Calculated properties

Calculations on free carriers (electrons) in Ruddlesden–Popper Ti3La2K2O10 with r2SCAN + SOC yield a largest ratio of power factor to scattering time at 600 K with a thermopower of at least 100 μV/K in magnitude of 7.6 ×10¹⁰ W/(m K² s) and a largest ratio of power factor to scattering time at 900 K with a thermopower of at least 100 μV/K in magnitude of 12 ×10¹⁰ W/(m K² s).

Calculations on Ba4SnAs4 (space group P42/nmc) with r2SCAN and r2SCAN+rVV10 yield an εs of 19.3.

Calculations on AgPt5Si (space group P4/mmm, no. 123) with DFT (r2SCAN) yield an rms vibrational amplitude of platinum in the c direction at 298 K of 0.077 Å, a u_rms,⊥c(Pt, 298 K) of 0.077 Å, an rms vibrational amplitude of silver in the c direction at 298 K of 0.074 Å, a u_rms,⊥c(Ag, 298 K) of 0.078 Å, an rms vibrational amplitude of silicon in the c direction at 298 K of 0.077 Å and a u_rms,⊥c(Si, 298 K) of 0.077 Å.

Calculations on holes in SnBS3 (space group P21/c, no. 14) with HSE06 + SOC yield a peak relaxation-time-normalized power factor at room temperature of 16 ×10¹⁰ W/(m K² s), a peak relaxation-time-normalized power factor at 600 K of 23 ×10¹⁰ W/(m K² s) and a peak relaxation-time-normalized power factor at 900 K of 28 ×10¹⁰ W/(m K² s).

Calculations on Fe2SnP3O12 (space group R-3c, no. 167) with r2SCAN+U (remark: Force constants that were fitted to randomly displaced supercells do give a clearly imaginary mode, which these waves may have missed) yield a phonon free energy at 50 K of 87 meV/atom, a phonon free energy at 100 K of 85 meV/atom, a phonon free energy at 200 K of 76 meV/atom, a phonon free energy at 298 K of 61 meV/atom, a phonon free energy at 600 K of -18 meV/atom and a phonon free energy at 1000 K of -174 meV/atom.

With r2SCAN+U, we obtain for UCrO4 (space group Pbcn, no. 60) (at a temperature of 600 K) a cubic anharmonic force as a percentage of the harmonic force at classical thermal displacements of 19, a percentage of the inverse lifetime of heat-carrying phonons due to four-phonon collisions of 5 and a coherence contribution to lattice thermal conductivity in percent of 8.

With DFT (r2SCAN), we obtain for Ir3Sr2O8 (space group C2/m, no. 12) a NN Ir–O separation of 1.98 Å and a NN Sr–O separation of 2.43 Å.

Calculations on K2Cu3Se4O12 (space group P-1, no. 2) with r2SCAN and HSE06 yield a highest polar LO phonon frequency of 886 cm-1.

Calculations on α-Ti (at a temperature of 600 K) with DFT (r2SCAN) (remark: metallic, and in good metals electrons carry most of the heat; by r2SCAN, their part is 16 W/(m K) at 300 K; the lattice part leaves out scattering by electrons, so may be too high) yield a κph of 7.7 W/m-K, a lattice thermal conductivity κ_pure of isotopically pure material of 7.8 W/m-K, a lattice thermal conductivity including grain-boundary scattering (100 nm grains) of 7.0 W/m-K, a lattice heat diffusivity of 3.3 mm²/s, a CV of 2.35 MJ/(m³ K) and a mode-heat-capacity-weighted average anharmonic linewidth as a percentage of frequency of 3.3.

With HSE06 + SOC, we obtain for electrons in rock-salt CaTe (space group Fm-3m) a S at carrier concentration 1e+18 cm⁻³ and T = 600 K of -568 uV/K, a S at carrier concentration 1e+19 cm⁻³ and T = 600 K of -371 uV/K, a S at carrier concentration 1e+20 cm⁻³ and T = 600 K of -184 uV/K and a S at carrier concentration 1e+21 cm⁻³ and T = 600 K of -55 uV/K.

With DFT (r2SCAN), we obtain for corundum-type Tm2S3 (at a temperature of 600 K) an ω at 50% κph accumulation of 36 cm-1 and an ω at 90% κph accumulation of 103 cm-1.

Calculations on FeBiSbO6 (space group P-3, no. 147) (at a temperature of 300 K) with r2SCAN+U yield a lattice thermal conductivity κL of an individual 100 nm crystallite along the a axis of 3.7 W/m-K, a κL along b in a single 100 nm grain of 3.7 W/m-K and a c-axis lattice thermal conductivity of a single 100 nm grain of 3.1 W/m-K.

Calculations on SnHf3Sr4O12 (space group P-1, no. 2) (at a temperature of 300 K) with DFT (r2SCAN) yield a phonon frequency at 50% of cumulative κ_lat (grain size 100 nm) of 79 cm-1 and a phonon frequency at 90% of cumulative κ_lat (grain size 100 nm) of 318 cm-1.

With DFT (r2SCAN), we obtain for Cu2VO3(AsO4) (space group Cm) a calculated Eg^dir of 1.37 eV.

Calculations on MnAsS4 (space group C2/m, no. 12) (at a temperature of 600 K) with r2SCAN+rVV10 yield a cubic anharmonic force as a percentage of the harmonic force at classical thermal displacements of 22, a percentage of the inverse lifetime of heat-carrying phonons due to four-phonon collisions of 9 and a coherence contribution to lattice thermal conductivity in percent of 2.

Calculations on Ag3PF8 (space group C222, no. 21) with DFT (r2SCAN) yield a Kurtz–Perry effective second-harmonic generation coefficient dKP of 0.19 pm/V, a largest nonlinear optical coefficient d with fundamental and second harmonic polarised in the same direction of 0.26 pm/V and a Miller's delta of 0.056 pm/V.

Calculations on TeS2 (space group C2, no. 5) with r2SCAN+rVV10 and r2SCAN yield an elastic tensor component C44 of 23.9 GPa, an elastic tensor component C55 of 13.6 GPa, an elastic tensor component C66 of 8.7 GPa, an elastic tensor component C15 of 2.4 GPa, an elastic tensor component C25 of -5.6 GPa and an elastic tensor component C35 of 3.3 GPa.

Calculations on scheelite-type VSmO4 with DFT (r2SCAN) yield an rms vibrational amplitude of samarium along a single axis at T = 298 K of 0.067 Å, an rms vibrational amplitude of vanadium along a single axis at T = 298 K of 0.064 Å and an rms vibrational amplitude of oxygen along a single axis at T = 298 K of 0.085 Å.

Calculations on AlMnCu2Se4 (space group I-4, no. 82) with DFT (r2SCAN) yield a first moment of the normalized copper partial phonon density of states of 128 cm-1, a first moment of the normalized manganese partial phonon density of states of 171 cm-1, a first moment of the normalized aluminum partial phonon density of states of 296 cm-1 and a first moment of the normalized selenium partial phonon density of states of 152 cm-1.

Calculations on V4SrO10 (space group Cm, no. 8) with r2SCAN+U and HSE06 yield an elastic tensor component C46 of 2.7 GPa.

With DFT (r2SCAN), we obtain for BiBaF6 (space group P42/mcm, no. 132) (remark: has imaginary modes) a minimum phonon frequency (negative if imaginary) of -36 cm-1.

Calculations on VBa2O4 (space group I4/mmm, no. 139) with r2SCAN+U (remark: has imaginary modes) yield a minimum phonon frequency (negative if imaginary) of -49 cm-1, a phonon cutoff frequency of 690 cm-1 and a maximum ωLO(Γ) of 649 cm-1.

Calculations on Hf7CeO16 (space group P1, no. 1) with DFT (r2SCAN) yield a first moment of the normalized cerium partial phonon density of states of 179 cm-1, a first moment of the normalized hafnium partial phonon density of states of 160 cm-1 and a first moment of the normalized oxygen partial phonon density of states of 452 cm-1.

Calculations on Mo2WTe2Se4 (space group P3m1, no. 156) with r2SCAN + SOC (remark: The undoped crystal's own electrons and holes change the coefficient by 10 μV/K or more up to 10¹⁹ per cm³ at 600 K and up to 10²⁰ at 900 K, and the second set's often at heavier doping and lower temperature too. Those values, of which some even have their sign reversed, hang on the gap, and on giving electrons and holes the same relaxation time. r2SCAN usually makes a gap too narrow. HSE06 gives these bands a gap of 0.69 eV) yield an intrinsic S at room temperature of -244 uV/K, an intrinsic S at 600 K of -162 uV/K and an intrinsic S at 900 K of -143 uV/K.